r²SCAN-D4//ωB97X-D3(BJ) predicts that the gas-phase oxidative addition of H2S to W(CO)5 to form WH(SH)(CO)5 (remark: the same calculation in ωB97M-V missed its lab check on transition metals' reaction enthalpies; the path may end in a higher isomer of the product) has a heat of reaction ΔH at 298 K of -61.9 kJ/mol.